CaMgSi (P4/nmm) by LDA (VWN) -> D(E) averaged from about 0.2 eV below to about 0.2 eV above EF 0.122 states/eV per atom
CuO (P42/mmc), on the lattice of AgO by PBEsol -> D(E) averaged from about 0.2 eV below to about 0.2 eV above EF 0.625 states/eV per atom, Fermi velocity averaged over the Fermi surface 2.731 10⁵ m/s, polarization-averaged intraband plasma energy 3.098 eV, ħω_p,ab 2.644 eV, Drude ħω_p (c-axis component) 3.847 eV, orientation-averaged ρλ product 15.42 10⁻¹⁶ Ω m²
PdNiO2 (R-3m, No. 166), biaxial ε∥ = -0.5%, (0001) plane by HSE06 -> D(E) averaged from about 0.2 eV below to about 0.2 eV above EF 0.444 states/eV per atom, Fermi velocity averaged over the Fermi surface 3.904 10⁵ m/s, ΔE vs. the undeformed cell 0.548 meV/atom, average in-plane stress (tensile positive) -1.731 GPa
BaMgRh2N2 (P4/mmm, No. 123), lattice parameters set to CaMgRh2N2 values by AM05 -> D(E) averaged from about 0.2 eV below to about 0.2 eV above EF 0.678 states/eV per atom
HfPt2Au (P4/mmm, No. 123), lattice parameters set to HfPt2Ni values by LDA -> D(E) averaged from about 0.2 eV below to about 0.2 eV above EF 1.084 states/eV per atom, Fermi velocity averaged over the Fermi surface 2.081 10⁵ m/s
Au3BiS4 (I-42m) by HSE06 -> D(E) averaged from about 0.2 eV below to about 0.2 eV above EF 0.422 states/eV per atom, GH 12.04 GPa, Young's modulus E in the Hill approximation 34.17 GPa, elastic constant C11 80.77 GPa, elastic constant C12 65.33 GPa, elastic constant C13 65.21 GPa
NbNi2Si2 (P4/mbm, No. 127) by LDA -> D(E) averaged from about 0.2 eV below to about 0.2 eV above EF 0.611 states/eV per atom
Ti3Pt (Pm-3n), +2% biaxial strain in the (111) plane by MS-B86bl -> D(E) averaged from about 0.2 eV below to about 0.2 eV above EF 1.212 states/eV per atom, ΔE vs. the undeformed cell 7.698 meV/atom, average in-plane stress (tensile positive) 4.278 GPa